formula	space group	system	method	remark	result	expt.
MgAgCl₃	#148	-	r2SCAN+D3(BJ)-ATM	-	volume 22.0 Å³/atom	-
BeHg₂ZnTe₄	#160	biaxially strained by +2.4% in the (101̄0) plane	r²SCAN	-	lowest optical phonon at the zone centre (negative if imaginary) 18.69 cm⁻¹	-
ZnHfN₂	#141	-	AM05	-	electron effective mass 0.37 m_e	-
SrCuGe	#194	biaxially strained by +0.8% in the (112̄0) plane	r²SCAN	-	calculated band gap 0.00 eV	-
potassium hexafluorotantalate	#148	-	DD-PBE0	-	calculated smallest direct gap 13.80 eV	-
In₆P₂AsSb₃	#156	-	SevenNet-l3i5 (machine-learned potential)	-	lowest optical phonon at the zone centre (negative if imaginary) 20.94 cm⁻¹	-
NaAgLiSb	#186	-	PBEsol0	-	volume 21.3 Å³/atom	-
AuNi	#221	-	GGA-PBEsol	-	density of states within about 0.2 eV of the Fermi level 1.284 states/eV per atom; mean Fermi velocity 2.679 10⁵ m/s	-
Cd4HgSeTe4	I-4	+1.2% uniaxial strain along [110]	HSE	-	lattice constant c 6.438 Å; density 6.038 g/cm³; mean distance to the nearest neighbour 2.760 Å; shortest distance from Se to its first shell of neighbours 2.682 Å; longest distance from Se to its first shell of neighbours 2.685 Å; mean transverse strain -0.431 %	-
Hg₄ZnS₄Te	#44	-	r²SCAN	-	volume 26.3 Å³/atom	-
Ca₂MgCdO₄	#65	-	DFT-LDA	-	mean electronic relative permittivity 4.418; long-wavelength refractive index (mean over directions) 2.102	-
InGaY₂N₄	#160	uniaxial strain ∥ [112̄0]: +3.6%, transverse dimensions constant	r²SCAN	doubtful	mean electronic relative permittivity 7.054; long-wavelength refractive index (mean over directions) 2.656	-
ordered Ga₀.₅Al₀.₅N	#166	-	r²SCAN	doubtful	mean lattice thermal conductivity at 300 K 20.40 W/(m K); lattice thermal conductivity across the c axis at 300 K 20.12 W/(m K); lattice thermal conductivity along the c axis at 300 K 20.95 W/(m K); mean lattice thermal conductivity at 300 K with a single isotope of each element 20.56 W/(m K)	-
TiCuAl2	P4/mmm	-	PBEsol+DMFT	-	largest lasting moment of a d shell in the paramagnet 0.166 μB; largest instantaneous moment of a d shell 1.676 μB; mass enhancement of the quasiparticles 1.146	-
Al₅Si	#189	-	AM05	-	volume 15.7 Å³/atom	-
wurtzite CdS	P63mc	+0.5% biaxial strain in the (11-20) plane	HSE	-	calculated smallest direct gap 2.110 eV	unstrained CdS (wurtzite, P63mc): band gap = 2.42 eV (at Γ)